SevenNet-0 (machine-learned potential) predicts that ZrPt2Zn [P4/mmm] has a volume of 17 Å³ per atom.

AM05 predicts that Ba2Al2O5 [#12] (remark: doubtful) has a hole mass (harmonic mean over directions) of 2.823 m_e.

r2SCAN predicts that Hf2RhAg3 [#99] has a density of 12.19 g/cm³, a mean distance to the nearest neighbour of 2.802 Å, a lattice constant a of 3.477 Å, a lattice constant c of 8.827 Å and a mean distance from the Ag site to its 10 nearest neighbours of 2.894 Å.

PBEsol gives RbIn2BiI6 [R3] a volume of 46 Å³ per atom.

MS-B86bl gives CsNaSe [#187] a formation energy of -1.0 eV per atom.

PBEsol predicts that NbAu3 [#123] has a formation energy of -0.1 eV per atom.

PBEsol gives WAlO4 [#12] (+2% biaxial strain in the (001) plane) a lowest optical phonon at the zone centre (negative if imaginary) of 144.7 cm⁻¹.

PET-OMAD-S (machine-learned potential) gives Ta9Sn2Pb [#12] (-1.2% biaxial strain in the (100) plane) (remark: without LO-TO splitting) a highest zone-center phonon of 210 cm⁻¹.